Calculated properties

rhombohedral perovskite KNbO₃, rubidium substituting for potassium, 1 of 7 replaced by r2SCAN+rVV10 → substitutional energy 0.36 eV
ordered In2.5Al0.5N2As (space group P3m1), Cd at the In position (CdIn) (site 1 of 5), on 1 of 15 sublattice sites by PET-MAD-S 1.6 (machine-learned potential) → substitutional energy 0.11 eV